Computed values

alpha-quartz silicon(IV) oxide, nearest-neighbor $\mathrm{Mg_{Si}}$–$\mathrm{Sn_{Si}}$ pair, charge -2, atom: O with 1 Sn at 1.87 Å and 1 Mg at 1.93 Å, 1.9 Å from the defect
functional: HSE06 ΔSCF on r2SCAN geometries
remark: such values missed their lab check
ΔE$_{B}$(O 1s) relative to the perfect crystal: -4.43 eV

InGaZnO$_{4}$ in a low-density amorphous state at 5.53 g/cm³, In atom (neighbours O at 2.10, 2.13, 2.19, 2.22, 2.26 and 2.27 Å; nearest metal Zn at 3.06 Å; 4.82 Å from the defect) at an O vacancy (charge +1; the missing O was bonded to 3 In and 1 Ga; nearest metals Ga at 1.8 Å, In at 2.3 Å, In at 2.5 Å, In at 2.7 Å and Ga at 3.3 Å)
functional: HSE06 on r2SCAN geometries
remark: a learned potential made the glass; this form is never the stable one in HSE06
integrated s spin density within the atom's PAW sphere: 0.003 electrons
p-orbital spin population in the atom's PAW sphere: 0.003 electrons
spin-up minus spin-down d occupation in the atom's PAW sphere: 0.001 electrons

initially bare Si(100), with buckled dimers (p(2×2)), after adsorbing 0.8 HCl per nm², removal of one surface atom as SiCl(g), 1.18 nm² cell
functional: HSE06//r2SCAN+rVV10
remark: not checked against measurements; an upper bound
lowest removal energy found among the sites, with any ligands supplied by the surface: 6.25 eV

a-HfO$_{2}$ slab with 6.7 surface OH per nm², reaction O-H* + HfCp2Cl2 → O-Hf(C5H5)2Cl* + HCl (HfCp2Cl2 = dichlorobis(cyclopentadienyl)hafnium) at a full inhibitor layer of acetic acid (bound by AcOH + OH* → C2H3O2* + H2O; 6.7 per nm²), less one molecule per cell,, surface cell area 1.19 nm²
functional: HSE06-D3(BJ)//r2SCAN+rVV10
remark: not checked against measurements; a lower path may exist; a surface atom is drawn up, over an unknown barrier; an unconfirmed saddle; one patch of a glass that a learned potential made
saddle-point energy relative to the isolated reactants: 1.42 eV
ΔE‡ (from the adsorbed state): 2.24 eV
shift of the transition-state energy by the inhibitor, inhibited less uninhibited surface, each at its best site: 2.22 eV